DFT results

Within GGA-PBEsol, a (100) slab of MgSnFeF₆ (magnesium tin iron fluoride) (C2, no. 5) (5.3 Å thick film) is found to have a surface energy of 0.34 J/m^2.

Within LDA, a (100) slab of intermetallic ScRhCu₂ (I4/mmm, no. 139) (7.3 Å thick film) is found to have a surface energy of 2.40 J/m^2.

Within mBEEF, a (010) slab of In₂TeMoO₈ (Cmmm, no. 65) (6.9 Å thick film) (remark: doubtful: it includes the strain energy of another functional's geometry) is found to have a surface energy of 0.18 J/m^2.

Within HISS, a (100) slab of Hf₂AlSi₂ (hafnium aluminum silicide) (Immm, no. 71) (7.7 Å thick film) (remark: doubtful: it includes the strain energy of another functional's geometry) is found to have a surface energy of 1.93 J/m^2.

Within PET-OMAD-S (machine-learned potential), a (001) slab of Hf₂Ta₂C₃ (hafnium tantalum carbide) (C2/m, no. 12) (15.9 Å thick film) is found to have a surface energy of 2.37 J/m^2.

Within GGA-PBEsol, a (10-10) slab of intermetallic Sc₃NiAl₅ (P-62m, no. 189) (5.8 Å thick film) is found to have a surface energy of 1.65 J/m^2.

Within r²SCAN, the (11-20) surface of Ir3RhCo4 (R3m) (5.3 Å film) is found to have a surface energy of 2.64 J/m^2.

Within PET-MAD-S 1.6 (machine-learned potential), a (110) slab of Pb₄Se₃Te (P4/mmm, no. 123) (6.2 Å thick film) is found to have a surface energy of 0.14 J/m^2.

A (010) slab of intermetallic Pd₃Ag₂Sn (Cmmm, no. 65) (12.3 Å thick film) was studied in r2SCAN+SOC, where its surface energy equals 1.25 J/m^2.

A (11-20) slab of intermetallic Be₂Zr (P6/mmm, no. 191) (9.5 Å thick film) was studied in HISS (remark: doubtful: it includes the strain energy of another functional's geometry), where its surface energy equals 2.70 J/m^2.

A (010) slab of strontium orthogermanate (Fddd, no. 70) (5.2 Å thick film) was studied in r2SCAN+D3(BJ)-ATM, where its surface energy equals 0.76 J/m^2.

The (100) surface of NbW4Mo (C2/m) (7.8 Å film) was studied in SG4 (remark: doubtful: it includes the strain energy of another functional's geometry), where its surface energy equals 3.89 J/m^2.